Computed values

Q: What does r²SCAN give for CsRbNaP (P63mc) (remark: doubtful)?
A: The directionally averaged hole effective mass (harmonic mean) is 1.340 mₑ.

Task: estimate the GGA-PBEsol result for marcasite-type iron diselenide (under 2 GPa).
Answer: modulus of rigidity (Hill average) 106.3 GPa, E_Hill 257.5 GPa, ν_VRH 0.212, longitudinal sound velocity vl (polycrystalline) 6.207 km/s and S-wave velocity of the polycrystalline material 3.754 km/s